According to optB88-vdW, SnP2S6 (R3) has a calculated minimum direct energy gap of 1.235 eV.
At the DFT-LDA level, the (100) surface of AlNbO4 (P21) (14.6 Å film) shows a calculated minimum direct energy gap of 2.462 eV.